Calculations on Ti2Mo2C3 (R-3m) with r2SCAN yield a shear modulus of 141 GPa and a Young's modulus of 361 GPa.
Calculations on Nb3AgO8 (Ibam, #72) with r2SCAN yield a shear modulus of 53 GPa and a Young's modulus of 145 GPa.
With r2SCAN, we obtain for Ni3Th7 (P6_3mc, #186) a shear modulus of 28 GPa and a Young's modulus of 76 GPa.
Calculations on In2GeTe (I-42d) with PBEsol yield a shear modulus of 19 GPa and a Young's modulus of 49 GPa.